rhombohedral RhBO3 (space group R-3c, rhombohedral) / r2SCAN meta-GGA / G: 118 GPa / elastic modulus (E): 303 GPa
orthorhombic CsNO3 (space group Pmmn, orthorhombic) / r2SCAN+rVV10 / bulk modulus K: 25 GPa; vs expt.: CsNO3 (P31): bulk modulus 19.2 GPa
cubic PdSbSe (space group P2_13, cubic) / r2SCAN meta-GGA / plasma frequency anisotropy ωp,mid/ωp,max along the principal axes: 1 / solar-weighted absorptance of a planar surface: 47 % / light transmittance τv of a layer of thickness 10 nm under daylight illumination: 29 % / Q_LSP (−ε′/ε″) at 633 nm: 0.00 / reflectivity R(λ = 633 nm): 47 % / polarization contrast in reflectance at 633 nm: 0 points
hexagonal copper arsenide CuAs (space group P6_3/mmc, hexagonal), (10-11)-oriented surface / r2SCAN meta-GGA / γ_surf: 0.57 J m-2
orthorhombic tantalum vanadium carbide TaV2C (space group Cmcm, orthorhombic) / r2SCAN meta-GGA / cell volume per atom: 11.8 Å³/atom
wurtzite-derived Mg2SbN3 / r2SCAN's bands fitted to HSE06's (with spin-orbit coupling) / HSE06 band gap of the underlying bands, including spin–orbit coupling: 2.71 eV
monoclinic magnesium zinc oxide Mg3ZnO4 (space group Cm, monoclinic) / a photodiode's simulation (drift-diffusion, with HSE06's gap and AMSET on r2SCAN's bands) / photodetector bandwidth: 7.01 GHz / η × f_3dB: 7.01 GHz / photodiode saturation current density: 332.2 A/cm² / QE (λ = 248 nm): 100 %
monoclinic CaCr3(P2O7)2 (space group P2_1/c, monoclinic) / r2SCAN+U / enthalpy of formation: -2.50 eV atom⁻¹
tetragonal thallium mercury tin sulfide Tl2HgSnS4 (space group I-42m, tetragonal) / r2SCAN+rVV10 / lowest Γ-point optical vibrational wavenumber: 20 cm-1 / highest zone-centre vibrational frequency including the LO shift: 366 cm-1 / maximum principal static relative permittivity: 43.5
orthorhombic magnesium cadmium sulfide MgCd3S4 (space group Pmn2_1, orthorhombic) / HSE06 with spin-orbit coupling / calculated Eg: 2.76 eV
Pt3Sb2 (space group Ibam) / optB86b-vdW / density: 14.20 g cm⁻³ / decomposition energy ΔEd (compound minus competing phases): -6 meV/atom / total DOS at the Fermi energy: 0.28 per eV per atom
Zr2MoPd (space group Fm-3m) / r2SCAN meta-GGA / calculated Eg: 0.00 eV
tetragonal scandium zirconium nitride ScZr4N4 (space group I4/m, tetragonal) / G₀W₀@r2SCAN / hot-electron lifetime at 2 eV (G0W0): 6.7 fs / electron inelastic mean free path λ at 2 eV in the G0W0 approximation: 3.05 nm / electron inelastic mean free path λ at 5 eV in the G0W0 approximation: 0.5 nm / τh at 2 eV (G₀W₀): 5.1 fs / inelastic scattering length of holes at 2 eV in the G0W0 approximation: 1.6 nm
tetragonal scandium hafnium nitride Sc4HfN4 (space group I4/m, tetragonal) / r2SCAN meta-GGA / density: 5.97 g cm⁻³ / decomposition energy ΔEd (compound minus competing phases): 56 meV/atom / cohesive energy: 6.53 eV atom⁻¹ / total DOS at the Fermi energy: 0.26 per eV per atom
tetragonal Cd2AsBr (space group I-42d, tetragonal) / r2SCAN+rVV10 / G: 8 GPa / elastic modulus (E): 23 GPa
orthorhombic CdAlAsSe (space group Pca2_1, orthorhombic) / r2SCAN meta-GGA / calculated min. direct gap: 1.73 eV
cubic PdAl2 intermetallic (space group Fm-3m, cubic) / phonons alone in r2SCAN, at 300 K / electron λ_mfp (300 K, r2SCAN, any SOC correction applied): 13.1 nm / phonon contribution to the electrical resistivity at 300 K: 6.37 μΩ-cm
tetragonal Bi2O2Te (space group I4/mmm, tetragonal) / r2SCAN+rVV10 (remark: without spin-orbit coupling) / calculated Eg: 0.16 eV
Cs2KMoCl6 (space group Fm-3m) / HSE06 with independent particles / constringence from HSE06 hybrid-functional bands: 36.0 / HSE06 high-frequency dielectric constant in the independent-particle approximation: 2.83 / optical absorption coefficient at 193 nm (HSE06 bands): 42.99 per μm
BiSbTe2S (space group R3m) / the Bethe-Salpeter equation for an X-ray absorption spectrum (on r2SCAN's bands) / S K-edge XANES first-peak cross section (BSE): 0.50 Mb
tetragonal strontium zirconium oxide Sr3Zr2O7 (space group I4/mmm, tetragonal), (100)-oriented surface / r2SCAN meta-GGA / γ_surf: 1.06 J m-2
orthorhombic LaAl intermetallic (space group Cmcm, orthorhombic) / isotropic Eliashberg theory in r2SCAN / superconducting critical temperature Tc (isotropic Migdal–Eliashberg, r2SCAN, with any spin–orbit coupling correction): 0.0 K
tetragonal ReNi intermetallic (space group P4/mmm, tetragonal) / r2SCAN meta-GGA / G: 117 GPa / elastic modulus (E): 312 GPa
rhombohedral chromium fluoride CrF3 (space group R-3c, rhombohedral) / r2SCAN meta-GGA / G: 47 GPa / elastic modulus (E): 102 GPa